We ran transition-state theory on rev-vdW-DF2//r2SCAN+rVV10 on the reaction [C9H21NO3Si]H* + HfCl4 → [C9H21NO3Si]HfCl3* + HCl at a full inhibitor layer of (3-aminopropyl)triethoxysilane (bound by APTES → SiC9H22NO3* + H*; 1.7 per nm²) on amorphous Si3N4 with 4.3 NH2 and 4.3 NH per 100 Å² of surface (1.16 nm² cell, gas at 10 Pa) (remark: not checked against measurements; from a constrained structure, not a true saddle; its edge-sharing tetrahedra may be unusually reactive; one patch of a glass that a learned potential made; the products lie above the transition state; the reference layer relaxed to a lower form; the slab has a lower form; with estimated vibrations) and found that its log10 of the net rate per site in s⁻¹, ignoring competing reactions (150 °C) is -6.2, its log10 of the net rate per site in s⁻¹, ignoring competing reactions (250 °C) is -2.5 and its log10 of the net rate per site in s⁻¹, ignoring competing reactions (350 °C) is -0.3.